Formula & Case & Functional & Remark & Result \\
\hline
Si DB with three O nearest neighbours near the Si(111)/SiO$_2$ interface (model #2) & within non-crystalline SiO$_2$, 1.2 Å from interface no. 1 & r2SCAN meta-GGA & one site in one model; one charge is only metastable; a nearby site is lower; a lower state of another sort isn't counted; the same calculation in HSE06 missed its lab check & transition level above valence band of Si (0/-1) 1.30 eV \\
CH$_3$CH(CH$_3$)NCCHNC(CH$_3$)CH$_3$* → CH$_3$CH(CH$_3$)NCCHN* + CH$_3$CCH$_3$* on Co/Si-terminated CoSi(100) & - & optB88-vdW//rev-vdW-DF2 & not checked against measurements & reaction energy (each species adsorbed separately) 0.18 eV \\